At the r2SCAN level, ordered Mg$_{0.5}$Zn$_{0.5}$O (space group No. 12) (+3% uniaxial strain along [010], other dimensions held) shows a frequency of the lowest Γ-point optical mode (negative values denote imaginary frequencies) of 118.8 cm-1, a relative permittivity ε$_{r}$ (electronic contribution, averaged over directions) of 3.880 and a long-wavelength index of refraction (isotropic average) of 1.970.
According to LDA, Y$_{3}$TlP$_{4}$ (space group No. 221) has a frequency of the lowest Γ-point optical mode (negative values denote imaginary frequencies) of 19.69 cm-1.
At the PET-OMat-S (machine-learned potential) level, TiNb5 (space group P2/m) shows a frequency of the lowest Γ-point optical mode (negative values denote imaginary frequencies) of 73.32 cm-1.
At the PET-OMat-S (machine-learned potential) level, LiFeNbO4 (space group Imma) shows a frequency of the lowest Γ-point optical mode (negative values denote imaginary frequencies) of -134.0 cm-1.
At the PBEsol level, BaPbHf$_{2}$O$_{6}$ (space group No. 123) shows a frequency of the lowest Γ-point optical mode (negative values denote imaginary frequencies) of -82.75 cm-1.
According to r2SCAN, ordered InSb$_{0.5}$As$_{0.5}$ (space group No. 156) has a frequency of the lowest Γ-point optical mode (negative values denote imaginary frequencies) of 29.33 cm-1.
According to GFN1-xTB (tight binding), ordered Sn$_{0.25}$Si$_{0.25}$Ge$_{0.5}$ (space group No. 156) (+2.4% uniaxial strain along [11-20]) has a frequency of the lowest Γ-point optical mode (negative values denote imaginary frequencies) of 29.66 cm-1.
At the r2SCAN level, ordered HgTe$_{0.25}$Se$_{0.75}$ (space group No. 215) shows a frequency of the lowest Γ-point optical mode (negative values denote imaginary frequencies) of 15.89 cm-1.
According to AM05, PbSi$_{2}$Ge$_{3}$ (space group No. 119) has a frequency of the lowest Γ-point optical mode (negative values denote imaginary frequencies) of 43.44 cm-1.
According to PBEsol, ordered InAs$_{0.75}$P$_{0.25}$ (space group No. 215) (remark: doubtful) has a frequency of the lowest Γ-point optical mode (negative values denote imaginary frequencies) of 48.18 cm-1.
At the PET-OMat-S (machine-learned potential) level, IrCo$_{3}$ (space group No. 221) shows a frequency of the lowest Γ-point optical mode (negative values denote imaginary frequencies) of 134.4 cm-1.
At the MACE-MPA-0 (machine-learned potential) level, AgPt2ScO4 (space group Immm) (remark: doubtful: it relaxed to a cell whose proportions differ from the given one's by over 8%) shows a frequency of the lowest Γ-point optical mode (negative values denote imaginary frequencies) of -117.3 cm-1.
According to PET-MAD-S 1.6 (machine-learned potential), NiCu$_{2}$ (space group No. 139) (+1.6% biaxial strain in the (001) plane, other dimensions held) has a frequency of the lowest Γ-point optical mode (negative values denote imaginary frequencies) of 149.7 cm-1.
At the LDA level, Hg2AsI (space group R3m) shows a frequency of the lowest Γ-point optical mode (negative values denote imaginary frequencies) of 23.38 cm-1.
According to PET-MAD-S 1.6+D3(BJ) (machine-learned potential), ordered Cd$_{0.25}$Zn$_{0.75}$S$_{0.75}$Se$_{0.25}$ (space group No. 156) has a frequency of the lowest Γ-point optical mode (negative values denote imaginary frequencies) of 36.84 cm-1.
At the PBEsol level, tetragonal cesium superoxide (space group No. 139) (-2% biaxial strain in the (001) plane) shows a frequency of the lowest Γ-point optical mode (negative values denote imaginary frequencies) of 148.0 cm-1.
At the PBE level, NbAl$_{5}$ (space group No. 182) (+0.8% uniaxial strain along [0001]) shows a frequency of the lowest Γ-point optical mode (negative values denote imaginary frequencies) of 115.0 cm-1.
According to r2SCAN, LiPdAl$_{2}$ (space group No. 225) has a frequency of the lowest Γ-point optical mode (negative values denote imaginary frequencies) of 197.7 cm-1.
According to PBEsol, ordered Ga$_{0.75}$Al$_{0.25}$As (space group No. 156) (+2.4% uniaxial strain along [0001]) has a frequency of the lowest Γ-point optical mode (negative values denote imaginary frequencies) of 48.26 cm-1.
According to r2SCAN, Sc$_{2}$GaN$_{3}$ (space group No. 139) (-3.6% uniaxial strain along [001]) has a frequency of the lowest Γ-point optical mode (negative values denote imaginary frequencies) of -96.13 cm-1.
According to PBEsol, ordered CdSe$_{0.5}$Te$_{0.5}$ (space group No. 160) (+3% biaxial strain in the (0001) plane, other dimensions held) has a frequency of the lowest Γ-point optical mode (negative values denote imaginary frequencies) of 34.53 cm-1.
According to PBE, Al5PAs4 (space group I-4) (-4.5% biaxial strain in the (001) plane) has a frequency of the lowest Γ-point optical mode (negative values denote imaginary frequencies) of 111.2 cm-1.
According to PBEsol, HfOS (hafnium oxysulfide) (space group No. 198) has a frequency of the lowest Γ-point optical mode (negative values denote imaginary frequencies) of 104.9 cm-1, a relative permittivity ε$_{r}$ (electronic contribution, averaged over directions) of 7.295, a long-wavelength index of refraction (isotropic average) of 2.701 and a birefringence (n$_{e}$ − n$_{o}$) of 0.000.
According to MACE-MPA-0+D3(BJ) (machine-learned potential), CaMg$_{2}$PBi (space group No. 156) (+2.4% biaxial strain in the (11-20) plane) has a frequency of the lowest Γ-point optical mode (negative values denote imaginary frequencies) of 97.68 cm-1.